We ran PBEsol on HSE06 geometries on the Nb-N pair (Nb_Zr–N_O) in monoclinic zirconia [P2_1/c] (charge +1, spin 1/2, on the O site with 3 Zr at a mean 2.09 Å, about C1 symmetry, nucleus: O with 1 Nb at 1.91 Å and 2 Zr at 2.18 to 2.26 Å, 2.66 Å from the atom with the most spin) (remark: this charge is never the stable one) and found that its isotropic ¹⁷O hyperfine constant A_iso is -11.3 MHz, its anisotropic part b of the ¹⁷O hyperfine interaction (A∥ = a_iso + 2b) is -12.8 MHz and its Voronoi atomic spin population ρ is 0.082 electrons.

When the band of the Si-N stretch of NH2 bonded to Si (mixed with the motion of the slab's own bonds; one mode per cell) at the reacting site after the step N-H* + SiMe3(NMe2) → N-SiMe3* + HNMe2 on β-Si3N4(10-10) functionalized with NH2 at 4.5/nm² and NH at 4.5/nm² (1.3 nm² surface cell) is calculated with GGA-PBEsol (remark: not checked against measurements; the product may have lower forms), the IR intensity per cell with the field normal to the surface is 0.4 km/mol.

We ran GGA-PBEsol on P at the Σ19 (331)[1-10] symmetric tilt grain boundary in fcc Cu (one solute atom per 1.11 nm²) (remark: the same calculation in r2SCAN missed its lab check) and found that its lowest segregation energy, referenced to a substitutional site in bulk Cu (negative values favour segregation) is -0.50 eV.

When amorphous NbN with one Nb atom replaced by P (avg. over sites) is calculated with r²SCAN (remark: not checked against measurements; a learned potential made the glass), the formation energy of the substitutional atom, bulk P and Nb references is 2.74 eV.

When amorphous Ti42C17N41 with one Ti atom replaced by Ag (avg. over sites) is calculated with RPBE on r²SCAN geometries (remark: not checked against measurements; a learned potential made the glass; some hops differ from the host atom's; only 1 site gave a value; sites were chosen for an easy hop of the host's atom), the defect-pair binding energy with a neighbouring V_Ti (positive: attractive, negative: repulsive) is 0.93 eV.

We ran HSE06 on a near-interface hydrogen interstitial in SiO2/4H-SiC(11-20) (6.8 Å into the 4H-SiC from interface 1, bonded to 1 C + 1 Si at charge +1, bonded to 4 Si at charge -1, Fermi level at the VBM of 4H-SiC, against H2 molecules) (remark: one site in one model; its depth differs with its charge; not checked against measurements) and found that its E^f (q = -1) is 4.23 eV.

When the reaction Si2H6* → 2 SiH3* on Si-terminated MnP-type RhSi(011) (axes b < a < c) precovered with 4.4 CH2CHCH2 per nm² (supercell area of 1.58 nm²) is calculated with optB88-vdW//rev-vdW-DF2 (remark: not checked against measurements; an adsorbed state may be short-lived), the ΔE_r (each adsorbed species calculated separately) is -0.83 eV.

We ran r²SCAN+rVV10 on the etch step (*Cl)2(*O)2(*OH)Zn → the surface without it + ZnCl2(g) (ZnCl2 leaving; once the site has reacted with 2 HCl) on clean wurtzite ZnO(10-10) surface (cell area 1.34 nm²) and found that its slab valence band maximum (VBM) including surface states, relative to vacuum, before reaction is -6.29 eV, its lowest unoccupied level of the slab relative to the vacuum level before reaction is -5.02 eV, its highest occupied energy level of the slab relative to vacuum after the reaction step and removal of any gaseous product is -5.61 eV and its E_LUMO − E_vac of the slab (after the step, any gaseous product desorbed) is -4.39 eV.

We ran GGA-PBEsol on the band of the rock of CH2 bonded to C and Zn (mixed with the rock of CH3 bonded to C; one mode per cell) at the reacting site after the step Hf-O-H* + ZnEt2 → Hf-O-ZnEt* + C2H6 (earlier: HfCl4 binds at O-H and loses Cl as HCl, then H2O replaces the grafted group's Cl with OH, releasing HCl (three times)) on (101)-oriented alpha-cristobalite SiO2 with 4.9 Q3 Si-OH surface sites per nm² (1.6 nm² surface cell) (remark: such values missed their lab check in r2SCAN+rVV10; another conformer than in r2SCAN+rVV10; the product may have lower forms) and found that its harmonic vibrational wavenumber ν̃ is 623 cm^-1.

We ran HISS on V_O near the HfO2/GaN(0001) interface (3.3 Å inside the a-HfO2 layer, measured from interface 1 with the Ga-face (0001) of GaN, site bonded to 4 Hf atoms) (remark: one site in one model; one charge is only metastable; the glass itself may hold the carrier; the defect moves or rebonds away from this site; not converged with the cell's size; a lower structure may be missing; the same calculation in HSE06 missed its lab check) and found that its defect transition level (+2/-2) above E_V of GaN is 4.55 eV.

When the bond scission of adsorbed CHF2 that gives CF2* and H* on rhodium (100) is calculated with rev-vdW-DF2 (remark: this method missed its lab check), the reaction barrier measured from the adsorbed reactant is 0.21 eV.

We ran r²SCAN on Ar bound to the Si vacancy in dinickel silicide [Pnma] (Ar with 10 Ni and 2 Si neighbors) and found that its Bader charge on Ar is -0.18 e and its V_Bader(Ar) is 13.5 Å^3.

We ran r²SCAN ΔSCF on r²SCAN+rVV10 geometries on a C atom (bonded to 3 H and C; one of 2 alike) of intact adsorbed AlMe2(OiPr) on bare GaN(10-10) (coverage 1.01 per nm²) (remark: not checked against measurements; at best metastable, as a reacted form is lower) and found that its C 1s CLS (zero at C attached to 3 H and C in gas-phase Me2AlOiPr) is -0.79 eV, its initial-state part of the C 1s shift (relative to C bonded to 3 H and C in gaseous AlMe2(OiPr)) is 0.43 eV and its screening (final-state) part of the C 1s binding-energy shift vs. C bonded to 3 H and C in gas-phase dimethylaluminum isopropoxide is -1.22 eV.

When a substitutional Ga impurity at the Pb site in clausthalite (lead selenide) is calculated with HSE06 (remark: this method missed its lab check), the highest stable charge state is 1 e and the lowest value of q among the stable charge states is -1 e.

When an O atom (neighbours Zn at 1.90 Å (which has 4 O), Zn at 1.97 Å (4 O), Zn at 2.01 Å (4 O), In at 2.07 Å (5 O); 2.3 Å from the defect) at an O vacancy (charge +2; the missing O was bonded to 2 In and 2 Zn; nearest metals In at 2.2 Å, Zn at 2.3 Å, Zn at 2.5 Å, In at 2.7 Å and Zn at 2.9 Å) in indium zinc oxide (amorphous, 1 In per 1 Zn) is calculated with HSE06 ΔSCF on r²SCAN geometries (remark: not checked against measurements; a learned potential made the glass; includes a lasting rearrangement of the glass; without the cell's charged background, about 0.2 eV higher per unit of positive charge), the ΔE_B(O 1s) with respect to the pristine-film O average is 0.41 eV.

We ran transition-state theory with Eckart tunneling on r²SCAN-D4//ωB97X-D3(BJ) on the gas-phase reaction Hf(CH3O)(MeCp)2(CH3) + HOSiH2OSiH2OH → Hf(OSiH2OSiH2OH)(CH3O)(MeCp)(CH3) + MeCpH (path: direct proton transfer from the second OH; second reactant: a molecular model of a pair of neighbouring silanols; surface modeled: silica; MeCpH: 1-methylcyclopentadiene) (remark: not checked against measurements; part of the path wasn't followed, so the barrier may be higher) and found that its log10(k_∞/cm³ molecule⁻¹ s⁻¹) at 100 °C is -18.4, its log10(k_∞/cm³ molecule⁻¹ s⁻¹) at 200 °C is -18.2, its log10(k_∞/cm³ molecule⁻¹ s⁻¹) at 300 °C is -18.1 and its log10(k_∞/cm³ molecule⁻¹ s⁻¹) at 400 °C is -18.0.

When an In atom (bonded to 6 O at 2.08 to 2.37 Å) in a-InGaZnO (In:Ga:Zn = 5:1:6) (defect-free, melt-quenched sample 7) is calculated with r²SCAN (remark: such values missed their lab check, which had only other elements; a learned potential made the glass), the C_Q (e²qQ/h) of ¹¹⁵In is 252 MHz and the quadrupole asymmetry parameter η is 0.72.

When an Au interstitial defect in fluorite calcium fluoride (under the most favourable growth conditions for the dopant, Δμ_Au = 0 eV relative to the elemental phase) is calculated with r²SCAN with HSE06 band edges (remark: a lower state may be missing; not checked against measurements), the formation energy at the VBM for charge state +1 is 0.55 eV, the formation energy at the VBM for charge state 0 is 6.31 eV and the midgap formation energy is 5.27 eV.

We ran ωB97M-V/SMD//B3LYP-D4 on the solvated second intermediate (INT2) in OH⁻ cleavage of the Si-Si bond of cluster SiH2(SiH3)-SiH3 (Si model) in aqueous solution (4 further explicit waters, etchant at 1 mol/L, associative path; at this point: with the bond broken and a new group on the center) and found that its IAO-derived charge of the silicon center is 0.84 e, its IAO charge on the leaving Si is -0.24 e and its WBI of the newly formed Si–O bond is 0.76.

We ran HSE06 on r²SCAN geometries on an O atom (bonded to 3 In and 1 Zn; 3.20 Å from the defect) at an O vacancy (charge +2; the missing O was bonded to 1 In, 2 Ga and 1 Zn; nearest metals Ga at 2.1 Å, Ga at 2.3 Å, In at 2.7 Å, Ga at 3.0 Å and Zn at 3.0 Å) in a-InGaZnO (In:Ga:Zn = 2:1:1) (remark: such values missed their lab check; a learned potential made the glass; includes a lasting rearrangement of the glass) and found that its oxygen-17 quadrupolar coupling C_Q is 5.01 MHz.

When the H2O2-induced oxidation in water of the Ga–P linkage in a GaCl2(H2O)–PH2 cluster representing GaP (stepwise oxidative pathway, 1 M etchant, 3 added explicit waters) is calculated with ωB97M-V/SMD//B3LYP-D4 (remark: this method missed its lab check; includes the metal's uptake of water; the metal may hold too few waters), the ΔE_elec(TS1), H transfer, referenced to separated reactants is 15.9 kJ mol⁻¹, the electronic energy of the first intermediate relative to the separated reactants (with the bond whole and no new group other than water on the metal) is -38.1 kJ/mol, the electronic energy of the second transition state relative to the separated reactants (Ga-O forms and 3 H transfers) is 22.0 kJ/mol and the electronic energy, with respect to the isolated reactants, of the second intermediate with the bond unbroken and a new group other than H2O bound to the metal centre is -31.4 kJ mol⁻¹.

When an O atom (neighbours Zn at 1.98 Å (which has 4 O), In at 2.11 Å (5 O), Zn at 2.14 Å (4 O), In at 2.19 Å (5 O)) in amorphous In-Zn oxide (In:Zn = 2:1) (defect-free, quenched sample 8, 1 eV broadening, energy scale calibrated to ZnO's measured peak) is calculated with r²SCAN with half a core hole (remark: such values missed their lab check; a learned potential made the glass), the O K-edge onset energy (σ = 0.25 Mb) is 531.35 eV, the center of gravity of the O K-edge absorption from 528 to 548 eV is 538.20 eV, the energy of the 1st of 3 peaks in the oxygen K-edge X-ray absorption spectrum is 534.1 eV, the energy of the 2nd of 3 peaks in the O K-edge XANES is 536.6 eV and the O K-edge XANES peak position (peak 3 of 3) is 540.1 eV.

We ran rev-vdW-DF2 on *MoF6 + *SiH3 → *MoF5 + *SiH3F on Si-terminated Mo5Si3(110) (remark: this method missed its lab check; a lower path, on which other bonds change too, may exist; further bonds break past the saddle) and found that its E_TS − E_IS, with the reactants adsorbed separately as the initial state is 1.61 eV.

When N2H4 adsorbed on Ir(211) precovered with 1.6 (Cp) per nm² (1.82 nm² cell) is calculated with rev-vdW-DF2 (remark: this method missed its lab check on clean surfaces; the clean surface's cell may differ in width), the E_ads − E_ads(clean surface), positive if weaker is 0.45 eV.